{"formula": "La2MgSn2", "sg": "P4/mbm", "xc": "r²SCAN", "E_form [eV/atom]": -0.80}
{"formula": "tetragonal Hf1 Mg1 Ti1", "sg": "#129", "xc": "r²SCAN", "d ln μ/d ln V of the magnetic moment μ": 10.4, "bulk modulus (K) [GPa]": 67.3}
{"formula": "monoclinic Ag2 Ga5 Zn1", "sg": "#12", "xc": "r²SCAN", "absorptive part of the interband relative permittivity at 0.5 eV": 140, "absorptive part of the interband relative permittivity at 0.75 eV": 71, "absorptive part of the interband relative permittivity at 1 eV": 55, "absorptive part of the interband relative permittivity at 1.25 eV": 41, "absorptive part of the interband relative permittivity at 1.5 eV": 38, "absorptive part of the interband relative permittivity at 2 eV": 24}
{"formula": "cubic Ag1 Cr4 In1 Se8", "sg": "#216", "xc": "r²SCAN", "bulk modulus B0 [GPa]": 72}